Relaxed structures from a DFT study of the aqueous cleavage of the Zr-N bond of Zr(OH)3-NHZr(OH)3 (a cluster model of the oxidised surface of a nitride of Zr) by water; 3 further explicit waters, hydrolysis

They can include metastable forms and fragments. Learned potentials proposed many of the starting structures.

The products' complex (15 H, 1 N, 10 O and 2 Zr atoms, singlet), relaxed in B3LYP-D4 in a continuum of water:
28
pbc="F F F"
O -0.888 -0.598 -1.811
Zr -0.152 1.245 -1.611
O -0.991 -2.795 -0.152
O -1.554 2.31 -2.618
N 0.938 3.33 -0.996
Zr -0.352 -2.388 1.732
O 1.036 -0.884 1.909
O -0.974 1.53 0.297
O -1.595 -2.903 3.237
O 1.28 1.247 -3.051
O -1.693 -0.565 1.542
O 1.592 0.41 -0.314
O 0.869 -3.9 1.962
H -0.676 2.184 0.944
H -0.921 -1.403 -1.246
H -1.421 2.738 -3.474
H 0.349 3.948 -0.431
H -0.724 -3.617 -0.589
H 2.27 -0.104 -0.778
H -2.306 -2.314 3.53
H 1.215 3.869 -1.82
H -2.629 -0.711 1.34
H -1.405 0.289 1.036
H 2.142 1.679 -3.101
H 1.384 -0.086 0.538
H 1.792 3.17 -0.455
H 1.532 -4.591 2.046
H 1.881 -1.092 2.335

The reactants' complex (15 H, 1 N, 10 O and 2 Zr atoms, singlet), relaxed in B3LYP-D4 in a continuum of water:
28
pbc="F F F"
O -0.273 1.785 -2.961
Zr 0.585 1.451 -1.161
O 1.589 -0.294 -1.602
O 0.863 1.693 0.917
N -1.018 -0.05 -0.424
Zr -0.931 -1.743 1.094
O 0.549 -2.373 -0.536
O -1.874 -0.701 2.533
O -2.56 -2.623 0.305
O -0.945 3.15 -0.627
O 0.941 -0.644 1.913
O 2.178 2.683 -1.459
O -0.167 -3.365 2.029
H -0.943 2.404 -3.279
H 2.408 -0.321 -2.115
H 1.442 2.391 1.252
H -1.806 0.521 -0.098
H 1.04 -1.611 -1.002
H -1.478 -0.079 3.159
H -2.768 -3.564 0.227
H -1.359 -0.478 -1.292
H -1.725 3.313 -1.181
H 1.791 -1.052 1.692
H -1.235 3.239 0.295
H 1.211 -3.037 -0.292
H 0.988 0.323 1.577
H 0.614 -3.91 1.871
H 2.886 2.894 -0.835
